Calculated properties

r2SCAN+rVV10 gives trichloro(cyclopentadienyl)hafnium adsorbed on a full inhibitor layer of bis(dimethylamino)dimethylsilane (bound by SiMe2(NMe2)2 → SiC4H12N* + C2H6N*; 1.3 per nm²) on W(110) (clean surface) (in-plane cell area 1.48 nm²) a minimum Cl(molecule)–H(inhibitor) distance of 2.87 Å, a Δz of the precursor's Hf from the undisturbed layer's top heavy atom, positive above it of 3.0 Å and a sum of the Bader net atomic charges over the adsorbed molecule of 0.00 e.